Calculated properties

Compound & Symmetry & experimental value & Functional & Remark & Result \\
\hline
tetragonal Rb$_{2}$Mg$_{2}$AsBi & No. 99 & - & HSE06 & doubtful & reciprocal of the direction-averaged inverse hole effective mass 0.477 m0 \\
triclinic CuNbVO$_{6}$ & No. 1 & - & PBEsol & doubtful & reciprocal of the direction-averaged inverse hole effective mass 3.094 m0 \\
monoclinic Pb$_{5}$S$_{4}$Se & No. 12 & - & HSE06 & doubtful & reciprocal of the direction-averaged inverse hole effective mass 0.144 m0 \\
CdSnO3 & R3c & - & r2SCAN & - & reciprocal of the direction-averaged inverse hole effective mass 2.174 m0 \\
rhombohedral CaBi$_{2}$O$_{4}$ & No. 166 & - & vdW-DF3-opt2 & - & reciprocal of the direction-averaged inverse hole effective mass 1.603 m0 \\
trigonal CsScSe$_{2}$ & No. 164 & - & LDA & - & reciprocal of the direction-averaged inverse hole effective mass 0.360 m0 \\
MgGeO3 & Pmma & MgGeO3 (ilmenite structure, R-3): longitudinal speed of sound 7.97 km/s (polycrystal) & rev-vdW-DF2 & - & reciprocal of the direction-averaged inverse hole effective mass 2.708 m0; G$_{Hill}$ 37.95 GPa; VRH Young's modulus 95.77 GPa; Hill-averaged Poisson ratio 0.262; longitudinal wave speed c$_{L}$ in a polycrystal 5.294 km s⁻¹ \\
triclinic ZnScTlSSe$_{3}$ & No. 1 & - & mBJ & - & reciprocal of the direction-averaged inverse hole effective mass 0.826 m0 \\
tetragonal Cu$_{4}$TiSe$_{4}$ & No. 121 & - & r2SCAN & doubtful & reciprocal of the direction-averaged inverse hole effective mass 1.204 m0 \\
monoclinic BaGe$_{2}$Br$_{6}$ & No. 12 & - & rVV10 & doubtful & reciprocal of the direction-averaged inverse hole effective mass 1.376 m0 \\
Cd3ZnTe2S2 & Pmm2 & - & vdW-DF-cx & - & reciprocal of the direction-averaged inverse hole effective mass 0.188 m0; frequency of the highest optical mode at Γ in the computed cell 283.2 cm^-1 \\
monoclinic AlB$_{2}$AsPSb & No. 8 & - & vdW-DF-cx & doubtful: the gap is so narrow that the bands may be inverted & reciprocal of the direction-averaged inverse hole effective mass 0.274 m0 \\